1. w-aluminum nitride, carbon–vacancy defect pair (C_N–Vac_N), charge +1, spin 1/2, about Cs symmetry, nucleus: N with 4 Al at 1.89 to 1.92 Å, 3.7 Å from the atom with the most spin: DD-PBE0 on HSE06 geometries isotropic ¹⁴N hfcc 6.13 MHz, axial part b of the ¹⁴N hyperfine interaction (A∥ = a_iso + 2b) 1.72 MHz, ¹⁴N quadrupole coupling constant e²qQ/h 0.62 MHz, net spin within the atom's Voronoi cell 0.033 electrons
2. wurtzite GaN (P63mc), interstitial Ti, charge +1, spin 3/2, about C3v symmetry, nucleus: N with 4 Ga at 1.96 to 2.03 Å and 1 Ti at 2.38 Å, 2.38 Å from the atom with the most spin, mean of 3 alike: HSE06 (remark: the ground state is unsure) isotropic ¹⁴N hfcc 2.20 MHz, axial part b of the ¹⁴N hyperfine interaction (A∥ = a_iso + 2b) 0.47 MHz, ¹⁴N quadrupole coupling constant e²qQ/h 0.58 MHz, η 0.32, net spin within the atom's Voronoi cell 0.046 electrons, s-orbital spin population in the atom's PAW sphere 0.002 electrons
3. beta-Si3N4 (P63/m), As on Si's site, charge 0, spin 1/2, about Cs symmetry, nucleus: N with 3 Si at 1.72 to 1.74 Å, 4.52 Å from the atom with the most spin, mean of 2 alike: HSE06 (remark: this charge is never the stable one) isotropic ¹⁴N hfcc 6.58 MHz, axial part b of the ¹⁴N hyperfine interaction (A∥ = a_iso + 2b) 0.53 MHz, ¹⁴N quadrupole coupling constant e²qQ/h -2.15 MHz, η 0.24, net spin within the atom's Voronoi cell 0.012 electrons, s-orbital spin population in the atom's PAW sphere 0.002 electrons
4. sinoite (disilicon dinitride oxide), carbon–vacancy defect pair (C_N–Vac_N), charge -1, spin 1/2, about C1 symmetry, nucleus: N with 3 Si at 1.69 to 1.74 Å, 1.72 Å from the atom with the most spin: DD-PBE0 on HSE06 geometries isotropic ¹⁴N hfcc 16.1 MHz, axial part b of the ¹⁴N hyperfine interaction (A∥ = a_iso + 2b) 1.70 MHz, ¹⁴N quadrupole coupling constant e²qQ/h -1.94 MHz, net spin within the atom's Voronoi cell 0.034 electrons